Simulation summary

| Formula | Case | Theory | Remark | log₁₀ of the net reaction rate per surface site (s⁻¹) at 150 °C, side reactions ignored | log₁₀ of the net reaction rate per surface site (s⁻¹) at 250 °C, side reactions ignored | log₁₀ of the net reaction rate per surface site (s⁻¹) at 350 °C, side reactions ignored | log₁₀ of the net reaction rate per surface site (s⁻¹) at 450 °C, side reactions ignored |
|---|---|---|---|---|---|---|---|
| bare W(110) | reaction SiMe3(NHSiMe3) → C6H18NSi2* + H* (by C-H scission; SiMe3(NHSiMe3) = hexamethyldisilazane), 1.13 nm² cell, gas at 10 Pa | transition-state theory on rev-vdW-DF2//r2SCAN+rVV10 | this method missed its lab check on sticking probabilities; assumes that the H is carried off | 3.6 | 2.4 | 1.5 | 0.9 |